Calculated properties

With rev-vdW-DF2, we obtain for SnZnS2 (P3m1) an atomic volume of 23.7 Å3/atom.